| Crystal | Space group | System | Theory | Mean electron effective mass [m_e] |
|---|---|---|---|---|
| triclinic CsPbInBr$_5$Cl | P1 | at 1.5 GPa | PBEsol+D3 | 0.63 |
| chalcopyrite copper aluminum ditelluride | - | -1.5% uniaxial strain along [001] | PBEsol+D3 | 0.10 |